Calculated properties

* NaAlAsH [P63mc], at 9 GPa: PBEsol+D3(BJ)-ATM average volume per atom 14.8 Å³ per atom
* RbScGeBr5Cl [P1]: PET-OMat-S (machine-learned potential) average volume per atom 37.0 Å³ per atom
* Al₄AsBi₃ [P4̄3m, no. 215]: DFT-HSE06 (remark: without LO-TO splitting) maximum zone-center phonon frequency (no LO-TO splitting) 340 1/cm
* Mn₅NiSn₂N₂ [I4/mmm, no. 139]: DFT-PBEsol (remark: doubtful) density of states N(E) averaged over approximately E_F ± 0.4 eV 0.765 states/eV per atom, spin polarization near the Fermi level 0.93 %, polycrystalline shear modulus in the Voigt-Reuss-Hill approximation 91.40 GPa, Young's modulus E in the Hill approximation 225.1 GPa, highest Gamma-point phonon wavenumber of the calculated cell 694.3 1/cm, max. atomic spin moment m_s 1.586 μB
* RuIrGa2 [P4/mmm]: DFT-PBEsol ΔE_f -0.41 eV atom⁻¹
* Tl2In2Br5Cl [P1]: DFT-PBEsol bulk modulus K 17 GPa
* Ti₃SeO₅ [P31m, no. 157]: GFN1-xTB (tight binding) (remark: doubtful: it relaxed to a cell whose proportions differ from the given one's by over 8%) average volume per atom 12.4 Å³ per atom
* Ba₂WO₅ [Pnma, no. 62]: DFT-PBEsol lowest optical-branch frequency at the BZ center (negative for an imaginary mode) 42.18 1/cm, ε_∞ (isotropic average) 4.646, n_avg (long-wavelength limit, mean over directions) 2.155
* Ga₂AlBN₄ [P4̄2m, no. 111]: DFT-r2SCAN elastic modulus C13 169.5 GPa, elastic modulus C33 356.7 GPa, elastic modulus C44 198.8 GPa, Poisson's ratio from the Hill-averaged bulk and shear moduli 0.235, empirically estimated Vickers hardness 22.80 GPa, v_L (polycrystal) 9.299 km/s
* Ca₂HgF₆ [Immm, no. 71], +2.4% (001) biaxial strain, out-of-plane dimension fixed: DFT-r2SCAN mean nearest-neighbour distance 2.389 angstrom, shortest F–neighbor distance in the first coordination shell 2.383 angstrom, longest center-to-vertex distance in the F coordination polyhedron 2.871 angstrom
* Ga₅Al₃Sb₈ [Amm2, no. 38]: DFT (LDA) m_h* (harmonic average over directions) 0.062 mₑ
* TaIr₃Al₂ [P4/mmm, no. 123]: DFT (LDA) average volume per atom 13.9 Å³ per atom
* K2PbI4 [C2/m]: DFT-r2SCAN electron effective mass m* 0.55 mₑ
* BaPtCuZn [R3m, no. 160]: DFT-r2SCAN ΔE_f -0.52 eV atom⁻¹
* AgCu₃ [Cmmm, no. 65]: rSCAN density of states N(E) averaged over approximately E_F ± 0.2 eV 0.285 states/eV per atom, mean Fermi velocity ⟨v_F⟩ 10.51 10⁵ m/s
* ZrNbN2 [P4/mmm]: rMS-RPBEl density of states N(E) averaged over approximately E_F ± 0.2 eV 0.443 states/eV per atom, mean Fermi velocity ⟨v_F⟩ 8.414 10⁵ m/s
* GaAl3N4 [P-4m2], -3.6% biaxial strain in the (001) plane: DFT-PBEsol average volume per atom 10.3 Å³ per atom
* KZrO₃ [C2/m, no. 12]: MACE-MPA-0 (machine-learned potential) ΔE_f -2.60 eV atom⁻¹
* NaInS₂ [C2, no. 5]: DFT (LDA) m_h* (harmonic average over directions) 0.593 mₑ
* B₃As₂Sb [I4̄m2, no. 119], +2% (001) biaxial strain, out-of-plane dimension fixed: evGW0@r2SCAN computed lowest direct band-gap energy E_dir 1.481 eV
* Mg₂Sc₃AlO₈ [R3̄m, no. 166]: HSE06+BSE exciton binding energy (lowest direct state) 1.018 eV, energy of the lowest optically active exciton 5.139 eV, index of refraction at 589 nm (excitons included) 1.897
* Cd₂PAt [I4̄2d, no. 122]: DFT-PBEsol computed electronic band gap 0.62 eV
* AgPN₂ [I4̄2d, no. 122], P = 8 GPa: DFT-r2SCAN (remark: without LO-TO splitting) maximum zone-center phonon frequency (no LO-TO splitting) 1138 1/cm
* HfMoSn [I4mm, no. 107]: PET-OMat-S (machine-learned potential) elastic modulus C44 83.57 GPa, Poisson's ratio from the Hill-averaged bulk and shear moduli 0.274, v_L (polycrystal) 4.671 km/s, aggregate shear-wave velocity V_S 2.607 km/s, Debye temperature (elastic) 321.5 K